Computed values

Calculations on TaNbMoSi6 in P2 with DFT (PBE) yield a lattice constant a of 4.735 Å, a lattice constant b of 6.567 Å and a lattice constant c of 4.772 Å. With DFT (r2SCAN), we obtain for P-site Te in 2H-aluminum phosphide (doped with 12.5% tellurium) a lattice constant a of 3.932 Å, a lattice constant c of 6.415 Å, a mean distance from the doped site to its 4 nearest neighbours of 2.686 Å and a change in volume per atom of 4.357 %.